| formula | case | functional | remark | result |
|---|---|---|---|---|
| one Zr atom filling a single Ni vacancy 4.0 Å beneath the Ni/Si-terminated (111) facet of NiSi | lattice parameters b < a < c | rev-vdW-DF2 | metastable, as a structure with a displaced host atom lies lower | height of Zr above the clean surface's top atoms -3.66 Å; displacement of Zr from the lattice site 0.46 Å; distance from Zr to the nearest Si 2.53 Å; distance from Zr to the nearest Ni 2.66 Å; Bader charge of Zr 1.20 e; largest displacement of a host atom 0.48 Å |
| Al/Ir-terminated IrAl(110) with one Ir atom 0.3 Å below the surface replaced by Zr | - | rev-vdW-DF2 | - | height of Zr above the clean surface's top atoms 0.07 Å; displacement of Zr from the lattice site 0.33 Å; distance from Zr to the nearest Ir 2.70 Å; distance from Zr to the nearest Al 2.87 Å; Bader charge of Zr 1.29 e; largest displacement of a host atom 0.33 Å |
| one Zr atom replacing one Al atom 2.8 Å under the Al-terminated (100) face of RuAl | - | rev-vdW-DF2 | - | height of Zr above the clean surface's top atoms -2.82 Å; displacement of Zr from the lattice site 0.00 Å; distance from Zr to the nearest Ru 2.65 Å; distance from Zr to the nearest Al 2.93 Å; Bader charge of Zr 1.44 e; largest displacement of a host atom 0.12 Å |
| Al/Sc-terminated Al3Sc(111) with one Sc atom 2.6 Å below the surface replaced by Zr | - | rev-vdW-DF2 | - | height of Zr above the clean surface's top atoms -2.64 Å; displacement of Zr from the lattice site 0.05 Å; distance from Zr to the nearest Al 2.85 Å; Bader charge of Zr 0.73 e; largest displacement of a host atom 0.04 Å |
| one Zr atom filling a monovacancy 4.3 Å beneath the Rh(111) surface | - | rev-vdW-DF2 | - | height of Zr above the clean surface's top atoms -4.31 Å; displacement of Zr from the lattice site 0.03 Å; distance from Zr to the nearest Rh 2.70 Å; Bader charge of Zr 1.58 e; largest displacement of a host atom 0.10 Å |
| one Zr atom replacing one Si atom 1.4 Å under the Si-terminated (111) face of NiSi2 | - | rev-vdW-DF2 | a host atom moved far off its site | height of Zr above the clean surface's top atoms -0.93 Å; displacement of Zr from the lattice site 0.78 Å; distance from Zr to the nearest Ni 2.55 Å; distance from Zr to the nearest Si 2.78 Å; Bader charge of Zr 1.47 e; largest displacement of a host atom 1.45 Å |
| Zr_Al in CuAl2(001) (θ phase, Al termination, depth 4.7 Å) | - | rev-vdW-DF2 | - | height of Zr above the clean surface's top atoms -4.68 Å; displacement of Zr from the lattice site 0.64 Å; distance from Zr to the nearest Cu 2.83 Å; distance from Zr to the nearest Al 2.84 Å; Bader charge of Zr 1.04 e; largest displacement of a host atom 0.77 Å |